[PBEsol+DMFT] Co1 Mn1 Si2 (P21): largest screened d-shell local moment in the paramagnetic phase = 0.431 μ_B, largest instantaneous d-shell moment m_inst = 1.858 μ_B, quasiparticle mass enhancement factor m*/mb = 1.478
[PBEsol+DMFT] K2PdHg2Cl8 (C2/m): largest screened d-shell local moment in the paramagnetic phase = 0.018 μ_B, largest instantaneous d-shell moment m_inst = 0.807 μ_B